First-principles data

formula, space group, method, atomic volume [Å³/atom]
NbRu₃RhAl₃, Amm2, DFT-r2SCAN, 13.9